Computed values

r2SCAN meta-GGA gives AgO3Ta (R-3c) an energy of formation of -2.23 eV per atom.

r2SCAN meta-GGA predicts that Cs4Pt (Cmcm) has an energy of formation of -0.06 eV per atom.